compound & case & functional & remark & result \\
\hline
bare Ru(0001) & bis(ethylcyclopentadienyl)ruthenium adsorbed on a full inhibitor layer of FC6H4NH2 (bound by FC6H4NH2 → C6H5NF* + ½ H2; 2.5 per nm²), 1.57 nm² cell & r2SCAN+rVV10 & not checked against measurements & molecular adsorption energy (negative if bound) -0.89 eV \\
a-Al$_2$O$_3$ slab with 7.2 surface OH per nm² & reaction [C2H3O2]* + MoO2(acac)2 → acac* + [C2H3O2]MoO2(acac)* (MoO2(acac)2 = bis(acetylacetonato)dioxomolybdenum) at a full inhibitor layer of acetic acid (bound by AcOH + OH* → C2H3O2* + H2O; 5.4 per nm²), less one molecule per cell,, 1.11 nm² periodic slab model & HSE06-D3(BJ)//r2SCAN+rVV10 & not checked against measurements; from a constrained structure, not a true saddle; one patch of a glass that a learned potential made; the reference layer relaxed to a lower form; the slab has a lower form & transition-state energy (relative to the separated reactants) 1.27 eV; activation barrier (from the adsorbed state) 2.48 eV \\